crystal & symmetry & system & method & strain normal to the shear plane at 1.4% shear strain [%] & strain normal to the shear plane at 3.5% shear strain [%] & strain normal to the shear plane at 7% shear strain [%] & strain normal to the shear plane at 10.5% shear strain [%] & strain normal to the shear plane at 14% shear strain [%] & strain normal to the shear plane at 17.5% shear strain [%] \\
\hline
indium phosphide & P6$_3$mc, #186 & B4 structure, fully relaxed (pure) shear in the (0001)[1$\bar{1}$00] system & DFT (r2SCAN) & 0.0 & 0.0 & 0.0 & 0.0 & 0.0 & 0.0 \\